DFT results

A Li-on-Mg substitution complexed with H in an interstitial position (Li_Mg–Hᵢ) in magnesium oxide (MgO) in Fm3̄m, no. 225 (charge -1, spin 1/2, about C3v symmetry, nucleus: Mg with 1 H at 1.97 Å and 6 O at 2.10 to 2.14 Å, 1.97 Å from the atom with the most spin, mean of 3 alike) was studied in PBEsol on HSE06 geometries (remark: this charge is never the stable one; the isotropic part lacks core polarization), where its ²⁵Mg Fermi contact term a_iso equals 0.97 MHz and its ²⁵Mg axial hyperfine parameter b (A∥ = a + 2b) equals -0.55 MHz.